r²SCAN molecular dynamics run on initially bare monoclinic HfO2(-111), then modified (O replaced by 2 Cl: 3.1 per nm²), recoil ejection of HfCl from the surface, kick along the outward normal to the group HfCl as a whole with ligands that it shared with its neighbours, which has 4 Hf-O, 1 Hf-Cl and 1 Cl-Hf bonds to the surface and whose Hf lies 2.33 Å below the highest atom, 1.31 nm² cell at 0 K, one trajectory after a recoil of 25.31 eV, the departing fragment being the kicked atoms with any ligands that hung on them, less any that have broken away finished: sphere-projected magnetic moment of the leaving fragment at 338.8 fs = 0.00 Bohr magnetons